DFT results

Task: estimate the r²SCAN result for AgFeO2Rb (space group Cccm).
Answer: net spin moment 0.0 μB per atom

Task: estimate the r²SCAN result for rock-salt lead selenide (+1.6% biaxial strain in the (001) plane, other dimensions held).
Answer: minimum optical phonon frequency ω_min at the Γ point (imaginary modes negative) -32.23 1/cm

Q: What does LDA give for Zr3TaC4 (space group Pm-3m)?
A: The density of states within about 0.2 eV of the Fermi energy is 0.210 states/eV per atom.

Q: What does AM05 give for InGaNAs (space group R3m) (-1.2% biaxial strain in the (0001) plane)?
A: The density of states within about 0.2 eV of the Fermi energy is 0.319 states/eV per atom.

Task: estimate the PET-OMat-S (machine-learned potential) result for ordered Sn0.5Ge0.5 (space group P6_3mc).
Answer: transverse wave speed cT in a polycrystalline solid 2.253 km s⁻¹ and Debye temperature from elastic constants 239.5 K

Task: estimate the GGA-PBEsol result for Ge3Ir2Ni2Si (space group Pm) (+2% biaxial strain in the (001) plane).
Answer: density of states within about 0.2 eV of the Fermi energy 0.311 states/eV per atom, E_strain 9.318 meV per atom and average in-plane stress (tensile positive) 5.316 GPa

Q: What does r²SCAN give for KFeW2O8 (space group P-3m1)?
A: The net spin moment is 0.0 μB per atom.

Task: estimate the HSE06@PBE result for Al2CaHfO6 (space group R32).
Answer: calculated energy gap 5.8 eV

Task: estimate the GGA-PBE result for CuMo (space group P-6m2) (on the lattice of MoIr).
Answer: density of states within about 0.2 eV of the Fermi energy 0.859 states/eV per atom and average Fermi velocity 4.715 10⁵ m/s

Task: estimate the LDA result for Cl6Cs2LiLu (space group R-3m).
Answer: unit-cell parameter a 7.121 Å, c-axis lattice parameter 35.42 Å, mass density 4.230 g/cc, mean distance to the closest neighbouring atom 2.689 Å, shortest Cl–neighbor distance in the first coordination shell 2.419 Å and maximum distance from Cl to its first-shell neighbors 2.591 Å

Task: estimate the PET-OMat-S (machine-learned potential) result for Mo3Ru3Al5 (space group Cm) (-2.4% biaxial strain in the (001) plane).
Answer: volume per atom 15 Å^3/atom

Q: What does PBEsol+D3(BJ) give for ordered HfSe0.75S1.25 (space group P3m1)?
A: The volume per atom is 21 Å^3/atom.